Computed values

We ran DFT (PBEsol) on Si2N2O [Cmc21] (+3.6% biaxial strain in the (010) plane) and found that its energy difference ΔE with respect to the unstrained lattice is 32.44 meV/atom and its avg. in-plane stress (+ = tension) is 12.17 GPa.
We ran DFT (PBE) on Cd₆S₃Se₂Te [P31m, No. 157] ([1-100] axis strained by +3%, remaining dimensions unchanged) and found that its energy difference ΔE with respect to the unstrained lattice is 4.586 meV/atom and its longitudinal stress in uniaxial tension (+) or compression (−) is 1.924 GPa.
We ran GFN1-xTB (tight binding) on Ge₅Si₇ [P3m1, No. 156] (-1% [1-100] uniaxial strain) and found that its energy difference ΔE with respect to the unstrained lattice is 0.829 meV/atom and its longitudinal stress in uniaxial tension (+) or compression (−) is -1.119 GPa.
When Sn₂In₂Ag₂Au₃ [Imm2, No. 44] (biaxially strained by -0.75% in the (100) plane) is calculated with SevenNet-0 (machine-learned potential), the energy difference ΔE with respect to the unstrained lattice is 0.248 meV/atom and the avg. in-plane stress (+ = tension) is -0.231 GPa.
When Cs2Zn2Cl3Br3 [P-6m2] (+2.4% biaxial strain in the (10-10) plane, other dimensions held) is calculated with DFT (PBE), the energy difference ΔE with respect to the unstrained lattice is 3.356 meV/atom and the avg. in-plane stress (+ = tension) is 0.782 GPa.
When CuAgO₄ [Imma, No. 74] (+1% [010] uniaxial strain) is calculated with MACE-MPA-0 (machine-learned potential), the energy difference ΔE with respect to the unstrained lattice is 0.293 meV/atom and the longitudinal stress in uniaxial tension (+) or compression (−) is 0.667 GPa.
When MnFePdNi5 [Amm2] (+3% biaxial strain in the (001) plane) is calculated with PET-OMat-S (machine-learned potential), the energy difference ΔE with respect to the unstrained lattice is 12.65 meV/atom and the avg. in-plane stress (+ = tension) is 5.333 GPa.
We ran DFT (PBEsol) on CoBiO₃ [R3c, No. 161] ((0001) plane strained biaxially by +2%, remaining dimensions unchanged) (remark: doubtful) and found that its energy difference ΔE with respect to the unstrained lattice is 10.92 meV/atom.
When AlSc₂YN₄ [I-4m2, No. 119] (biaxially strained by +1.5% in the (001) plane) is calculated with PET-OMat-S (machine-learned potential), the energy difference ΔE with respect to the unstrained lattice is 5.796 meV/atom and the avg. in-plane stress (+ = tension) is 5.058 GPa.
We ran MACE-MPA-0 (machine-learned potential) on Cu₂Ni₂Co [R3m, No. 160] (biaxially strained by -0.75% in the (0001) plane) and found that its energy difference ΔE with respect to the unstrained lattice is 1.518 meV/atom and its avg. in-plane stress (+ = tension) is -2.932 GPa.
We ran SevenNet-0 (machine-learned potential) on PtPb4 [P4/nbm] (-1.5% biaxial strain in the (100) plane) and found that its energy difference ΔE with respect to the unstrained lattice is 2.377 meV/atom and its avg. in-plane stress (+ = tension) is -0.877 GPa.
When rhombohedral Bi₂Se₃ [R-3m, No. 166] (biaxially strained by -1% in the (0001) plane) is calculated with PBE+D3(BJ), the energy difference ΔE with respect to the unstrained lattice is 1.514 meV/atom and the avg. in-plane stress (+ = tension) is -0.857 GPa.
When Sn₃S₄Se₂ [P3m1, No. 156] (biaxially strained by +1.2% in the (0001) plane) is calculated with DFT-LDA (remark: doubtful: it includes the strain energy of another functional's geometry), the energy difference ΔE with respect to the unstrained lattice is 6.315 meV/atom.
We ran PET-OMAD-S (machine-learned potential) on Co₆LiP₄ [P-6m2, No. 187] ((11-20) plane strained biaxially by -3%, remaining dimensions unchanged) and found that its energy difference ΔE with respect to the unstrained lattice is 31.73 meV/atom and its avg. in-plane stress (+ = tension) is -16.89 GPa.
When TiWO₄ [Pnc2, No. 30] ([100] axis strained by -2.4%, remaining dimensions unchanged) is calculated with PET-OMAD-S (machine-learned potential), the energy difference ΔE with respect to the unstrained lattice is 6.767 meV/atom and the longitudinal stress in uniaxial tension (+) or compression (−) is -8.524 GPa.
When fluorite-type CoSi₂ (biaxially strained by -1% in the (001) plane) is calculated with GFN1-xTB (tight binding), the energy difference ΔE with respect to the unstrained lattice is 1.055 meV/atom and the avg. in-plane stress (+ = tension) is -1.364 GPa.
When Si₂CGe [P3m1, No. 156] ((0001) plane strained biaxially by +1%, remaining dimensions unchanged) is calculated with PET-OMat-S (machine-learned potential), the energy difference ΔE with respect to the unstrained lattice is 1.900 meV/atom and the avg. in-plane stress (+ = tension) is 1.941 GPa.
We ran MACE-MPA-0+D3(BJ) (machine-learned potential) on ZrHf₂SSe₅ [P3m1, No. 156] ((0001) plane strained biaxially by +1.6%, remaining dimensions unchanged) and found that its energy difference ΔE with respect to the unstrained lattice is 4.917 meV/atom and its avg. in-plane stress (+ = tension) is 1.988 GPa.
We ran MACE-MPA-0+D3(BJ) (machine-learned potential) on Cu2InGaS4 [I-4] (-1.5% biaxial strain in the (001) plane, other dimensions held) and found that its energy difference ΔE with respect to the unstrained lattice is 4.664 meV/atom and its avg. in-plane stress (+ = tension) is -2.609 GPa.
When zincblende MgS ([111] axis strained by +1.5%, remaining dimensions unchanged) is calculated with PBE+D3(BJ), the energy difference ΔE with respect to the unstrained lattice is 1.530 meV/atom and the longitudinal stress in uniaxial tension (+) or compression (−) is 1.475 GPa.
We ran DFT (PBEsol) on NbP [I4₁md, No. 109] (biaxially strained by -0.8% in the (100) plane) and found that its energy difference ΔE with respect to the unstrained lattice is 2.046 meV/atom and its avg. in-plane stress (+ = tension) is -2.590 GPa.
When MoW₂Si₆ [C222, No. 21] (biaxially strained by -0.5% in the (010) plane) is calculated with DFT (PBEsol), the energy difference ΔE with respect to the unstrained lattice is 1.150 meV/atom and the avg. in-plane stress (+ = tension) is -2.691 GPa.
When ZnMgO₂ [P3m1, No. 156] ((10-10) plane strained biaxially by +2%, remaining dimensions unchanged) is calculated with PBE+D3, the energy difference ΔE with respect to the unstrained lattice is 7.620 meV/atom and the avg. in-plane stress (+ = tension) is 4.633 GPa.
When Zr₄CP₄ [I4/mmm, No. 139] (biaxially strained by +0.75% in the (001) plane) is calculated with DFT (PBEsol), the energy difference ΔE with respect to the unstrained lattice is 1.442 meV/atom and the avg. in-plane stress (+ = tension) is 1.303 GPa.